DFT results

Crystal; Space group; Case; Theory; Result
Ga1 In1 Se3 Te1 Zn1; P1; -; r2SCAN; "Kurtz–Perry effective second-harmonic generation coefficient d_KP 40.1 pm/V; max. d_SHG (all polarizations parallel) 62.4 pm/V; Miller coefficient 0.163 pm/V"
orthorhombic Y2W3O12; Pbcn; electrons; HSE06; "Seebeck coefficient S at T = 900 K and doping concentration 1e+18 cm⁻³ -718 μV/K; Seebeck coefficient S at T = 900 K and doping concentration 1e+19 cm⁻³ -519 μV/K; Seebeck coefficient S at T = 900 K and doping concentration 1e+20 cm⁻³ -322 μV/K; Seebeck coefficient S at T = 900 K and doping concentration 1e+21 cm⁻³ -130 μV/K"
Ni1 P4 Si3; I-42m; -; r2SCAN; "elastic constant C11 183 GPa; elastic constant C12 81.6 GPa; elastic constant C13 82.6 GPa; elastic constant C33 186 GPa; elastic constant C44 87.9 GPa; elastic constant C66 87.1 GPa"
LiInMo2O8 (lithium indium molybdate); C2/c; -; r2SCAN; static dielectric constant 16.1